{"compound": "SrLa₇Ni₄Se₈S₈", "space_group": "Cm", "method": "PBEsol", "shear modulus [GPa]": 30, "E [GPa]": 80}
{"compound": "(0 0 1) LaCuSnTe surface", "space_group": "P4/nmm", "method": "PBEsol", "specific surface energy [J/m²]": 0.67}
{"compound": "Ti₂ReSi", "space_group": "Ama2", "method": "PBEsol", "bulk modulus B0 [GPa]": 205}
{"compound": "CoPTe", "space_group": "P2₁3", "method": "r2SCAN", "magnetization M [Bohr magnetons per atom]": 0.00}
{"compound": "Y₃InTe₆", "space_group": "R3", "method": "HSE06", "calculated minimum direct band gap [eV]": 1.47}
{"compound": "CuGe₃SbSe₅", "space_group": "P3m1", "method": "HSE06", "calculated band gap Eg [eV]": 0.53}
{"compound": "BeGeO3", "space_group": "Aem2", "method": "r2SCAN", "r2SCAN electronic dielectric constant": 2.85}
{"compound": "TlF₃", "space_group": "R3̄c", "method": "G0W0 with spin-orbit coupling", "calculated band gap Eg [eV]": 4.46}
{"compound": "(101̄1) Ti₄AlC₃ surface", "space_group": "P6₃/mmc", "method": "r2SCAN", "specific surface energy [J/m²]": 2.32}
{"compound": "(1 0 1) Sn₅PoTe₄ surface", "space_group": "I4/m", "method": "r2SCAN+rVV10", "specific surface energy [J/m²]": 0.40}
{"compound": "LaAsO₄", "space_group": "P6₂22", "method": "r2SCAN0", "calculated minimum direct band gap [eV]": 7.57, "density ρ [g/cm3]": 4.40, "energy relative to competing phases [meV/atom]": 47}
{"compound": "CdZnSe₂", "space_group": "I4̄2d", "method": "r2SCAN+rVV10", "volume per atom [Å3/atom]": 25.2}